First-principles data

compound	case	method	remark	F-F distance at the transition state (a bond that the reaction breaks) [Å]	lower bound on the transition state's imaginary frequency [cm-1]
4H-SiC(000-1), with one F on each top C atom	etch step F2(g) → F (near the surface, with no covalent bond to it) + F (on its neighbour Si), with the surface's C-Si parted (the first reaction of F2 near the C-Si back bond of (*Si)3CF), 0.98 nm² cell	r2SCAN+rVV10	on the hexagonally stacked one of this polytype's two terraces	1.63	358
F-terminated Si(100)-(2×1), one F per dimer atom	etch step F2(g) → F (on a further Si and a further Si) + F (on a further Si), with the surface's Si-Si parted (the first reaction of F2 near the Si-Ge back bond of (*Ge)SiF3; once the site has reacted with 2 F2; Ge in place of two of the site's Si neighbours), 1.18 nm² surface cell	r2SCAN+rVV10	the saddle may be that of another motion	1.41	50
Si0.5Ge0.5(100)-(2×1) surface, each dimer atom capped by one F	etch step F2(g) → F (on a further Ge) + F (on its neighbour Ge and a further Ge), with the surface's Ge-Ge parted (the first reaction of F2 near the Si-Ge back bond of (*Ge)(*Si)SiF2; once the site has reacted with 1 F2), Si centre initially coordinated by F at 1.59 and 1.59 Å, Si at 2.34 Å and Ge at 2.38 Å, 1.22 nm² supercell	r2SCAN+rVV10	one random arrangement of the alloy; the saddle may be that of another motion	1.42	87